- Ru(CO)5/Ru(0001): detailed balance with unit sticking on RPBE//rev-vdW-DF2 (remark: the same calculation in rev-vdW-DF2 missed its lab check on binding energies; a ligand is bound by another atom than usual; some starts fell apart, so it may be short-lived) log10 of the desorption rate constant in s⁻¹ (200 °C) -3.3, log10 of the desorption rate constant in s⁻¹ (300 °C) 0.7, log10 of the desorption rate constant in s⁻¹ (400 °C) 3.5
- an extra Ni atom in amorphous InGaZnO4, charge +2, mean over cells: DD-PBE0 on r2SCAN geometries (remark: not checked against measurements; a learned potential made the glass) barrier to migrate 10 Å from its lowest site 2.21 eV
- low quartz (silicon dioxide), Sn–C complex (Sn(Si)–C(O)), most stable geometry for each charge state: hybrid DFT (HSE06) (remark: the supercell may bias an open shell's anisotropy; not checked against measurements) lowest principal value of the elastic dipole (positive if it expands the crystal) (charge -1, Fermi level at the valence band top) 1.0 eV, middle principal value of the elastic dipole (positive if it expands the crystal) (charge -1, Fermi level at the valence band top) 3.9 eV, highest principal value of the elastic dipole (positive if it expands the crystal) (charge -1, Fermi level at the valence band top) 9.9 eV
- otherwise H-passivated (110) surface of Si, band of the Sn-H stretch of SnH3 bonded to Si (one mode per cell) at the reacting site after the step SnH4(g) → SnH3* + H* (at two bonded surface atoms (bare Si and bare Si)), 1.3 nm² surface cell: r2SCAN+rVV10 (remark: the product may have lower forms) harmonic wavenumber 1927 cm-1, anharmonic wavenumber (Morse estimate) 1862 cm-1, harmonic wavenumber with D in place of H 1369 cm-1
- monoclinic hafnia, Si–Mg complex (Si(Hf)–Mg(Hf)), -1 charge state, S = 1/2, symmetry close to C1: DD-PBE0 on HSE06 geometries (remark: this charge is never the stable one) net spin on all the Hf atoms -0.02 electrons, net spin on all the Mg atoms 0.00 electrons, net spin on all the O atoms 1.02 electrons, net spin on all the Si atoms 0.00 electrons
- [Au(C2H3N3)(H2O)3]³⁺(aq) ⇌ [Au(C2H3N3)(OH)(H2O)2]²⁺(aq) + H⁺(aq), ligand, in any protonation state: 1,2,4-triazole: PBE0-D3(BJ)/SMD//B3LYP-D4 with 12 explicit outer waters (remark: the same calculation in ωB97M-V/SMD missed its lab check; the method's mean absolute error on like measurements is 2.2 log units) pKa at 25 °C -2.6
- amorphous Al2O3 on amorphous SiO2, O atom (bonded to 2 Si at 1.60 to 1.62 Å with an angle of 125°; 4.2 Å from the defect's centre; 2.8 Å into the amorphous SiO2 from the interface) at an O vacancy (charge 0; 2.9 Å into the amorphous SiO2 from the interface) in a stack: hybrid DFT (HSE06) (remark: one small model of the interface) intrinsic-atomic-orbital (IAO) charge of O (ground state) -0.92 e
- diamond-cubic germanium, H–Si complex (H(i)–Si(Ge)), at the measured lattice, charge 0, spin 1/2, about C3v symmetry, nucleus: Ge with 4 Ge at 2.44 to 2.45 Å, 7.66 Å from the atom with the most spin, mean of 3 alike: hybrid DFT (HSE06) (remark: this charge is never the stable one; probably depends on the cell's size; the isotropic part lacks core polarization) principal ⁷³Ge hyperfine value (smallest in size) -7.18 MHz, principal ⁷³Ge hyperfine value (middle in size) -7.24 MHz, principal ⁷³Ge hyperfine value (largest in size) -7.74 MHz
- wurtzite Al0.67Sc0.33N(0001) capacitor with short-circuited Mo(110) electrodes, 8 cation planes thick, ordered alloy with zigzag chains of the rarer cation, bcc Mo strained to fit the film, single domain, with Si in place of all the outermost cations at its top interface, polarized toward the top interface, planes counted from the interface that the polarization points away from: r2SCAN+rVV10 (remark: not checked against measurements) density of states at the Fermi level in cation plane 1 0.041 per eV per cation, density of states at the Fermi level in cation plane 2 0.0041 per eV per cation, density of states at the Fermi level in cation plane 3 0.00052 per eV per cation, density of states at the Fermi level in cation plane 4 7.9e-05 per eV per cation, density of states at the Fermi level in cation plane 5 0.00015 per eV per cation, density of states at the Fermi level in cation plane 6 0.00081 per eV per cation
- amorphous In-Ga oxide (In:Ga = 1:1), O atom (bonded to 3 Ga; to 1 In and 3 Ga without the defect; 1.94 Å from the defect) at an O vacancy (charge 0; the missing O was bonded to 3 Ga; nearest metals Ga at 1.4 Å, Ga at 1.9 Å, Ga at 2.3 Å, In at 3.4 Å and Ga at 3.7 Å): HSE06 on r2SCAN geometries (remark: such values missed their lab check; a learned potential made the glass) quadrupole coupling C_Q of ¹⁷O 5.31 MHz
- Ni(CH2CHCH2)2 adsorbed on Si-terminated NiSi2(111) precovered with 7.8 Cl per nm², supercell area of 1.15 nm²: rev-vdW-DF2 (remark: it may split as it lands) longest Ni-C bond length within the adsorbate 2.03 Å, C-C bond length within the adsorbate 1.41 Å
- gaseous SiMe3(NHSiMe3), name: hexamethyldisilazane (HMDS): binary-encounter-Bethe (BEB) theory on G0W0 levels//ωB97X-D3(BJ) (remark: not checked against measurements) total electron-impact ionization cross section at 70 eV 28.8 Å², total electron-impact ionization cross section at 100 eV 27.6 Å², total electron-impact ionization cross section at 200 eV 21.4 Å², total electron-impact ionization cross section at 500 eV 12.3 Å², total electron-impact ionization cross section at 1000 eV 7.36 Å²
- the first transition state in the aqueous cleavage of the In-O bond of In(OH)2(H2O)-OSn(OH)3 (a cluster model of an oxide of In, Ga, Zn or Sn, such as IGZO or ITO) by oxalic acid, 3 further explicit waters, etchant at 1 mol/L, a path on which the metal first binds the new group; at this point: In-O forms: B3LYP-D4/C-PCM magnitude of the imaginary frequency 101 cm-1, angle between the forming bond and the bond to the leaving group 90 degrees
- m-zirconium dioxide, Hf–C complex (Hf(Zr)–C(O)), charge -1, spin 1/2, on the O site with 4 Zr at a mean 2.21 Å, about C1 symmetry, nucleus: Hf with 6 O at 2.08 to 2.25 Å and 1 C at 2.23 Å, part of the defect, 2.23 Å from the atom with the most spin: hybrid DFT (HSE06) (remark: this charge is never the stable one) net spin on the atom (in its Voronoi cell) -0.002 electrons, net s spin on the atom (in its PAW sphere) -0.001 electrons, net p spin on the atom (in its PAW sphere) -0.001 electrons, net d spin on the atom (in its PAW sphere) -0.004 electrons
- amorphous In-Ga-Zn oxide (In:Ga:Zn = 2:1:3), O atom (bonded to 1 In, 1 Ga and 1 Zn at 1.85 to 2.16 Å), defect-free, quenched sample 5: r2SCAN with semicore states (remark: such values missed their lab check; a learned potential made the glass) quadrupole coupling C_Q of ¹⁷O 5.07 MHz
- gaseous HtBu-amd, name: N,N'-di-tert-butylacetamidine: binary-encounter-Bethe (BEB) theory on G0W0 levels//ωB97X-D3(BJ) (remark: not checked against measurements) total electron-impact ionization cross section at 70 eV 34.0 Å², total electron-impact ionization cross section at 100 eV 33.0 Å², total electron-impact ionization cross section at 200 eV 26.0 Å², total electron-impact ionization cross section at 500 eV 15.2 Å², total electron-impact ionization cross section at 1000 eV 9.17 Å²